With DFT (r2SCAN), we obtain for TiHf2O6 in P42/mnm, #136 an E_f of -3.6 eV atom⁻¹.
With DFT (PBEsol), we obtain for AlCu5Pt4 in P-1, #2 an E_f of -0.3 eV atom⁻¹.
Calculations on Nb3Ti7 in C2/m, #12 with DFT (r2SCAN) (remark: doubtful: it includes the strain energy of another functional's geometry) yield an E_f of 0.1 eV atom⁻¹.
Calculations on GaLa2Si3 in Fmmm, #69 with SG4 yield an E_f of -0.8 eV atom⁻¹.
With r2SCAN+D3(BJ)-ATM, we obtain for Sn2Cu2La3 in Immm, #71 (remark: doubtful: it includes the strain energy of another functional's geometry) an E_f of -0.6 eV atom⁻¹.
Calculations on AgLiK2Rb2As2 in P-1, #2 with vdW-DF (remark: doubtful: it includes the strain energy of another functional's geometry) yield an E_f of -0.6 eV atom⁻¹.
Calculations on NbHf3VC5 in Imm2, #44 with DFT (r2SCAN) yield an E_f of -0.9 eV atom⁻¹.
Calculations on Cs5F4Cl in C2/m, #12 with hybrid DFT (HSE06) yield an E_f of -2.6 eV atom⁻¹.
Calculations on Sc2LuRb3Po6 in C2/m, #12 with r2SCAN+D3(BJ)-ATM+SOC yield an E_f of -1.1 eV atom⁻¹.
With PET-OMat-S (machine-learned potential), we obtain for CuPtCeLaMg4 in Amm2, #38 an E_f of -0.4 eV atom⁻¹.
With DFT (r2SCAN), we obtain for RhSrO6I in P312, #149 an E_f of -1.3 eV atom⁻¹.
Calculations on FeRuCo8Cu6 in Fmmm with SevenNet-0 (machine-learned potential) yield an E_f of 0.2 eV atom⁻¹.
Calculations on PoSbBr in P3m1, #156 with rVV10 yield an E_f of -0.5 eV atom⁻¹.
Calculations on Mo2ReTi5 in Pmm2, #25 with DFT (PBEsol) yield an E_f of -0.1 eV atom⁻¹.
Calculations on CdZn4Sc6Si in Cmmm, #65 with DFT (PBEsol) yield an E_f of -0.4 eV atom⁻¹.
Calculations on Al2Rh2Ca in P4/nmm, #129 with DFT (LDA) (remark: doubtful: it includes the strain energy of another functional's geometry) yield an E_f of -0.8 eV atom⁻¹.
With DFT (LDA), we obtain for SnPbRb2GeSe4 in Cm, #8 (remark: doubtful: it includes the strain energy of another functional's geometry) an E_f of -0.7 eV atom⁻¹.
With DFT (r2SCAN), we obtain for Zr3Ti2Al3 in C2 an E_f of -0.3 eV atom⁻¹.
Calculations on Nb2HfC3 in P-3m1, #164 with MS-PBEl (remark: doubtful: it includes the strain energy of another functional's geometry) yield an E_f of -0.7 eV atom⁻¹.
Calculations on Zn2CuPd6 in Fmmm, #69 with DFT (r2SCAN) yield an E_f of -0.4 eV atom⁻¹.
With BEEF-vdW, we obtain for SnAg4Au in Amm2, #38 (remark: doubtful: it includes the strain energy of another functional's geometry) an E_f of 0.0 eV atom⁻¹.
With HSE06+D3(BJ), we obtain for a sheet of BiTeSe4 in P2/m (1 layer) (remark: doubtful: it includes the strain energy of another functional's geometry) an E_f of 0.1 eV atom⁻¹.
Calculations on Pt4Co3W2 in C2/m, #12 with DFT (PBEsol) yield an E_f of -0.2 eV atom⁻¹.
With DFT (r2SCAN), we obtain for AlAg2Ba in R-3m, #166 an E_f of -0.3 eV atom⁻¹.
With hybrid DFT (HSE06), we obtain for SrMg3La2 in P4/mmm (remark: doubtful: it includes the strain energy of another functional's geometry) an E_f of -0.1 eV atom⁻¹.
Calculations on Pd3C in R-3c with PET-OMat-S (machine-learned potential) yield an E_f of 0.1 eV atom⁻¹.
Calculations on Bi4Ag3PdBa2 in P-4m2, #115 with DFT (r2SCAN) yield an E_f of -0.5 eV atom⁻¹.
Calculations on Cr3W4CN6 in P3m1 with PET-OMat-S (machine-learned potential) yield an E_f of -0.3 eV atom⁻¹.
Calculations on Y4Mg5Ca in P4/mmm, #123 with hybrid DFT (HSE06) (remark: doubtful: it includes the strain energy of another functional's geometry) yield an E_f of -0.1 eV atom⁻¹.
With DFT (r2SCAN), we obtain for CdZnSn2Sb4 in Ama2 an E_f of -0.1 eV atom⁻¹.
Calculations on Cr23C6-type Al3Co20B6 with DFT (LDA) (remark: doubtful: it includes the strain energy of another functional's geometry) yield an E_f of -0.4 eV atom⁻¹.
With r2SCAN+D3(BJ), we obtain for Ba5Ta4O15 in P-3m1 an E_f of -3.4 eV atom⁻¹.